[r²SCAN+rVV10] isolated slab with 2 metal-atom layers built from bulk P42/nmc ZrO2 in the (110) orientation, indexed with a = 3.6 Å, b = 3.6 Å, c = 5.2 Å, no adsorbates, symmetry imposed (remark: not checked against measurements; keeps its phase only while its symmetry is held): mean Bader charge of the cations in cation layer 1, counted inward from the surface and averaged over the two faces = 2.56 e
[r²SCAN+rVV10] isolated slab with 3 metal-atom layers built from bulk P42/nmc HfO2 in the (100) orientation, indices based on a 3.6 × 3.6 × 5.2 Å unit cell, bare surfaces (remark: not checked against measurements; the film left that phase as it relaxed, and what it became depends on the search): mean Bader charge of the cations in cation layer 1, counted inward from the surface and averaged over the two faces = 2.58 e, mean Bader charge of the cations in cation layer 2, counted inward from the surface and averaged over the two faces = 2.63 e
[r²SCAN+rVV10] m-Hf0.5Zr0.5O2 (-101) slab in vacuum (P21/c, 8 cation layers), ordering: alternating Hf/Zr planes, added O (as peroxide): 1 per face per cell, cell area: 35 Å² (remark: not checked against measurements): average net cation charge from Bader analysis in cation layer 1, counted from the termination with the higher vacuum level = 2.60 e, average net cation charge from Bader analysis in cation layer 2, counted from the termination with the higher vacuum level = 2.67 e, average net cation charge from Bader analysis in cation layer 3, counted from the termination with the higher vacuum level = 2.66 e, average net cation charge from Bader analysis in cation layer 4, counted from the termination with the higher vacuum level = 2.66 e, average net cation charge from Bader analysis in cation layer 5, counted from the termination with the higher vacuum level = 2.66 e, average net cation charge from Bader analysis in cation layer 6, counted from the termination with the higher vacuum level = 2.66 e